Computed values

Q: What does PBEsol give for Sb_Si (site 2 of 3) in Pt4GeSi3 (Pm) (1 in every 12 substituted)?
A: The energy of substitution is 1.33 eV.

Q: What does PBEsol give for Cl_S in CdZn3SeSTe2 (Cm) (1 in every 4 substituted) (remark: doubtful: it includes the strain energy of another functional's geometry)?
A: The energy of substitution is 0.93 eV.

Q: What does LDA give for Bi_Nb in niobium(IV) pyrophosphate (Pa-3) (1 in every 4 substituted) (remark: doubtful: it includes the strain energy of another functional's geometry)?
A: The energy of substitution is 2.24 eV.

Task: estimate the PBEsol result for Ga_Zn (site 1 of 3) in Mg3Zn3S5Se (P3m1) (1 in every 12 substituted).
Answer: energy of substitution 1.33 eV